First-principles data

SrBiFeSnO6 [R3] / DFT-PBEsol (remark: not the ground state; doubtful) / hole mass (harmonic mean over directions) 1.305 m_e
yttrium gallium nitride YGaN2 [P-3m1] / DFT-PBEsol (remark: doubtful: the gap is so narrow that the bands may be inverted) / hole mass (harmonic mean over directions) 0.420 m_e
titanium manganese rhodium germanide TiMnRhGe [F-43m] / DFT-r2SCAN / hole mass (harmonic mean over directions) 0.322 m_e / shear modulus (Hill average) 116.8 GPa / Young's modulus (Hill average) 298.2 GPa / elastic constant C11 377.3 GPa / elastic constant C12 145.2 GPa
ScSiSe3 [R-3] / r2SCAN+D3(BJ) / hole mass (harmonic mean over directions) 2.163 m_e
magnesium mercury zinc telluride MgHg2ZnTe4 [P-4m2], uniaxial strain ε = +1% along [001] / DFT-PBEsol / hole mass (harmonic mean over directions) 0.083 m_e / energy relative to the unstrained cell 0.263 meV/atom / uniaxial stress, positive in tension 0.263 GPa
lanthanum copper zirconium sulfide La3CuZrS7 [P6_3], +2.4% equibiaxial strain in (10-10), other strain components zero / DFT-r2SCAN / hole mass (harmonic mean over directions) 1.853 m_e / energy relative to the unstrained cell 10.01 meV/atom / mean in-plane stress, positive in tension 2.673 GPa
HfPt2Se5Te [Cm] / r2SCAN+rVV10 / hole mass (harmonic mean over directions) 0.706 m_e
Cu2CdSiS2Se2 [C2], +0.75% shear strain between [100] and [010] / r2SCAN+D4+SOC / hole mass (harmonic mean over directions) 0.425 m_e / energy relative to the unstrained cell 0.143 meV/atom / shear stress 0.300 GPa
MgZn5SeTe5 [P3m1] / DFT (LDA) / hole mass (harmonic mean over directions) 0.228 m_e
YTaN2O [Pmc21], at 10 GPa / DFT-PBEsol (remark: doubtful) / hole mass (harmonic mean over directions) 0.534 m_e
barium strontium lead sulfide Ba2SrPbS4 [P2/m], in the Ba2SrCaS4 lattice / DFT (LDA) (remark: doubtful) / hole mass (harmonic mean over directions) 0.471 m_e
Cd4SnSiO8 [P2/m] / DFT-HSE06 (remark: doubtful) / hole mass (harmonic mean over directions) 4.822 m_e
cubic perovskite KMnCl3, biaxial ε∥ = -3%, (111) plane / DFT-r2SCAN (remark: doubtful) / hole mass (harmonic mean over directions) 1.114 m_e
Na3PTe4 [Pmn2_1] / PBEsol+D3(BJ) / hole mass (harmonic mean over directions) 0.693 m_e
CdSn2O2Br2 [C2/m] / DFT (LDA) (remark: doubtful) / hole mass (harmonic mean over directions) 0.829 m_e
HfGeO4 [I-4m2] / DFT-r2SCAN / hole mass (harmonic mean over directions) 3.525 m_e / shear modulus (Hill average) 64.56 GPa / Young's modulus (Hill average) 174.4 GPa / elastic constant C11 336.4 GPa / elastic constant C12 110.6 GPa
zinc-blende SiGe [F-43m], -1.2% uniaxial strain along [001] / DFT-PBEsol (remark: doubtful: the gap is so narrow that the bands may be inverted) / hole mass (harmonic mean over directions) 0.159 m_e
BiSbSe4 [P-1] / r2SCAN+D3(BJ) / hole mass (harmonic mean over directions) 0.812 m_e
magnesium zinc mercury telluride MgZn3Hg2Te6 [C2], biaxial ε∥ = -0.8%, (001) plane / DFT-PBEsol / hole mass (harmonic mean over directions) 0.151 m_e / energy relative to the unstrained cell 0.656 meV/atom / mean in-plane stress, positive in tension -0.408 GPa
CSe2 [P4_2/mnm] / rVV10 (remark: doubtful) / hole mass (harmonic mean over directions) 0.945 m_e
R-phase BiFeO3, [0001], [11-20] shear strain component = +1.8% / DFT-r2SCAN (remark: doubtful) / hole mass (harmonic mean over directions) 1.503 m_e
yttrium lutetium tantalum oxide Y3Lu3Ta2O14 [C2], [010], [001] shear strain component = +2.4% / DFT-r2SCAN / hole mass (harmonic mean over directions) 1.789 m_e / energy relative to the unstrained cell 2.370 meV/atom / shear stress 2.425 GPa
Cd3MgS2Te2 [R3m] / r2SCAN+rVV10 / hole mass (harmonic mean over directions) 0.310 m_e
indium vanadium oxide InVO4 [I4_1/a], [100], [001] shear strain component = +1.5% / DFT-r2SCAN (remark: doubtful) / hole mass (harmonic mean over directions) 1.893 m_e
CaTiP2O8 [C2/m] / r2SCAN+rVV10 (remark: doubtful) / hole mass (harmonic mean over directions) 3.483 m_e
wurtzite GaP [P63mc], +2.25% shear strain between [1-100] and [11-20] / PBEsol+D3 / hole mass (harmonic mean over directions) 0.258 m_e / energy relative to the unstrained cell 1.629 meV/atom / shear stress 1.139 GPa [experiment: unstrained GaP (sphalerite, F-43m): hole mass = 0.67 m_e]
lead gold fluoride PbAuF5 [P-1] / DFT-PBEsol (remark: doubtful) / hole mass (harmonic mean over directions) 0.488 m_e
Al2GeSe [I-42d], biaxial ε∥ = -2.4%, (001) plane / DFT-PBEsol / hole mass (harmonic mean over directions) 0.440 m_e / energy relative to the unstrained cell 8.276 meV/atom / mean in-plane stress, positive in tension -2.333 GPa
barium hafnium zirconium fluoride Ba2HfZrF12 [C222], biaxial ε∥ = +0.5%, (100) plane / DFT-PBEsol (remark: doubtful) / hole mass (harmonic mean over directions) 1.768 m_e
H8NC3Cl [P2_1/c], uniaxial strain ε = +1.2% along [010] / PBEsol+D3 / hole mass (harmonic mean over directions) 3.627 m_e
MgPb4SSe4 [I4/m] / SG4 / hole mass (harmonic mean over directions) 0.180 m_e
Mg5HgS4Se2 [P3m1], biaxial ε∥ = -3%, (11-20) plane / LAK / hole mass (harmonic mean over directions) 0.580 m_e / median energy of the optical transitions 7.227 eV